First-principles data

compound & space group & system & functional & remark & result \\
\hline
bare α-quartz SiO2(0001), closed by siloxane bridges & - & band of the antisymmetric Si-N stretch of N bonded to two C and two Si (mixed with the skeletal bend at Si bonded to N and three O; motion of the slab's own bonds; one mode per cell) at the reacting site after the step Hf(NEtMe)4 → Hf(NEtMe)3* + NEtMe*, 1.4 nm² cell & r²SCAN+rVV10 & not checked against measurements; the product may have lower forms; less sure, as it couples to atoms that were held & IR intensity per cell with the field normal to the surface 2.5 km/mol \\
hydrogen-passivated Si(100)-2×1 surface with a single H on every dimer atom & - & Al atom (in C6H19AlN3; bonded to 3 N, and to Si of the surface) of reacted Al(NMe2)3 (turned into C6H19AlN3 (with H from the slab, on Si)), coverage 0.85 per nm² & HSE06 ΔSCF on r²SCAN+rVV10 geometries & its lab check passed, but had no case like this; its calibration, in a metal, may not carry over; other products may be lower & Al 2p3/2 core ionization energy (relative to the vacuum level of the surface with no adsorbate, calibrated using one experimental peak) 77.46 eV \\
Au4 cluster on Ru(0001) & - & lowest form found, unreacted with the surface & GGA-PBEsol & the same calculation in r2SCAN+rVV10 missed its lab check; a larger cell may hold a lower, longer shape & island binding energy per atom with respect to well-separated adatoms (> 0 if bound) 0.14 eV; single-atom removal energy, referenced to an isolated adatom on the surface 0.17 eV; energy per atom relative to the bulk metal -0.08 eV; Eb = (E_slab + n E_atom − E_cluster/slab)/n 3.81 eV; splitting energy into 2-atom + 2-atom adsorbed clusters 0.29 eV \\
Au6 cluster on Cu(100) & - & lowest heaped or upright form & r²SCAN+rVV10 & - & r_min(Au-Au) within the cluster 2.72 Å; shortest distance to a surface Cu atom 2.48 Å; overall charge state of the cluster from Bader charge analysis -1.47 e; net Hirshfeld spin moment of the cluster 0.0 μB; E_adh (vs. isolated cluster at its as-adsorbed geometry, positive if bound) 12.77 eV \\
gas-phase ion-pair formation e⁻ + SiH2=NH → SiH2⁺ + NH⁻ + e⁻ & - & parent molecule: silanimine & PBE0-D3(BJ)//ωB97X-D3(BJ) & not checked against measurements & Eth (thermochemical, 0 K) 13.29 eV \\
hydroxylated w-ZnO(0001) with a bridging OH coverage of 5.6 nm⁻² & - & O atom (in C2H5O; bonded to C, and to Zn of the surface; accepting 2 H bonds from O) of reacted EtOH (split into C2H5O (on Zn) and H (on O)), coverage 0.92 per nm² & r²SCAN+rVV10 & the slab has an unscreened polarization field; other products may be lower & d_O-C 1.40 Å; length of the O-Zn bond to the substrate 1.96 Å; shortest d(H···A) of the accepted O–H···A hydrogen bonds 1.52 Å; z − z(top heavy atom of the adsorbate-free surface) 0.7 Å \\
Si2N2O & Cmc21 & vacancy of Si, net spin 1 μB at charge -1 and 0 μB at charge -2, in a metastable form at charge -2 & DD-r²SCAN + one-dimensional multiphonon theory with HSE06 coupling & one charge is never the lowest (negative U); from an extrapolated curve; other routes probably dominate; such values missed their lab check badly, and real capture can be far faster & hole capture cross-section σp at 300 K via direct multiphonon emission, defect charge q = -2 before capture 1.5e-20 cm² \\
MoO2F* → MoO2* + F* on Mo(110) already carrying 7.1 × 10¹⁴ C adatoms/cm² & - & 1.12 nm² cell & rev-vdW-DF2 & this method missed its lab check on clean surfaces' barriers; the surface itself rearranges; the layer has a lower arrangement that the search missed; the barrier may be too high, as the path starts above the reactants' lowest state; the search may have missed a lower arrangement of the layer; may include a further rebuilding of the surface; DFT didn't follow the whole path & energy barrier for the surface reaction from the adsorbed initial state 0.58 eV \\